Task: estimate the r2SCAN+rVV10 result for a 4-atom Au cluster on hydroxylated monoclinic HfO2(-111), with 2.3 terminal OH and 2.3 bridging OH per nm² (lowest in energy among the flat-lying isomers).
Answer: shortest Au-Au internuclear distance in the cluster 2.51 Å, closest contact with a surface O atom 2.15 Å, total Bader charge of the cluster -0.22 e, cluster net spin magnetic moment from Hirshfeld analysis 0.0 μ_B and adhesion energy from a single-point free-cluster reference at the supported geometry (positive if bound) 4.19 eV